Crystal, Space group, System, Method, Remark, Result
Sc2FePd, P4/mmm, -, WC, -, DOS within ~0.2 eV of EF 0.340 states/eV per atom; mean Fermi velocity ⟨vF⟩ 4.621 10⁵ m/s
AgGaPdPt, P4mm, -, DFT (LDA), -, DOS within ~0.2 eV of EF 0.258 states/eV per atom; mean Fermi velocity ⟨vF⟩ 9.388 10⁵ m/s
Ti2GaAl, Fm-3m, -, DFT-HSE06, -, DOS within ~0.2 eV of EF 0.671 states/eV per atom; mean Fermi velocity ⟨vF⟩ 4.476 10⁵ m/s
AuHf₂Ru, Fm3̄m, -, DFT-r2SCAN, -, DOS within ~0.2 eV of EF 0.737 states/eV per atom; mean Fermi velocity ⟨vF⟩ 4.925 10⁵ m/s
Ni₂RuW, I4/mmm, -, r2SCAN+rVV10, -, DOS within ~0.2 eV of EF 1.049 states/eV per atom; mean Fermi velocity ⟨vF⟩ 2.526 10⁵ m/s
BaF₂Sr, R3̄m, +3% biaxial strain in the (0001) plane, DFT-PBEsol, -, "DOS within ~0.2 eV of EF 0.265 states/eV per atom; mean Fermi velocity ⟨vF⟩ 2.620 10⁵ m/s; energy relative to the unstrained structure 10.15 meV per atom; average in-plane normal stress (+ tensile, − compressive) 1.900 GPa"
Ba2YPdO6, Fm-3m, -, rev-vdW-DF2, -, DOS within ~0.2 eV of EF 0.883 states/eV per atom
AlInMg₆, P4/mmm, -, mBEEF, "doubtful: the k-mesh, or the interpolation on it, may be too coarse", DOS within ~0.2 eV of EF 0.373 states/eV per atom
Ag₂MgY, Fm3̄m, -, DFT-HSE06, -, DOS within ~0.2 eV of EF 0.663 states/eV per atom; mean Fermi velocity ⟨vF⟩ 6.033 10⁵ m/s
AgTi, Pmma, "+2.4% biaxial strain in the (010) plane, other dimensions held", DFT-r2SCAN, -, "DOS within ~0.2 eV of EF 0.744 states/eV per atom; mean Fermi velocity ⟨vF⟩ 3.925 10⁵ m/s; spin polarization around the Fermi energy -0.40 %; largest single-site spin moment (m_max) 1.234 μ_B; average in-plane normal stress (+ tensile, − compressive) 5.403 GPa"
BNiRh₂Y, P4/mmm, -, r2SCAN+rVV10, -, DOS within ~0.2 eV of EF 0.062 states/eV per atom
NiNbAl2, P4/mmm, -, DFT-PBEsol, -, DOS within ~0.2 eV of EF 0.564 states/eV per atom; mean Fermi velocity ⟨vF⟩ 4.018 10⁵ m/s; Voigt–Reuss–Hill shear modulus 88.27 GPa; E_VRH 223.5 GPa; C11 255.9 GPa; C12 108.0 GPa